DFT results

When a Zn atom (with a share of the trapped electrons; neighbours O at 1.89 and 2.01 Å; nearest metal Ga at 2.48 Å; 1.63 Å from the defect) at an O vacancy (charge 0; the missing O was bonded to 1 Ga and 2 Zn; nearest metals Zn at 1.6 Å, Ga at 1.7 Å, Zn at 1.8 Å, Zn at 2.7 Å and Zn at 3.3 Å) in am-InGaZnO4 is calculated with r²SCAN (remark: such values missed their lab check; a learned potential made the glass), the C_Q (e²qQ/h) of ⁶⁷Zn is 40.7 MHz and the asymmetry ηQ of the quadrupole coupling tensor is 0.31.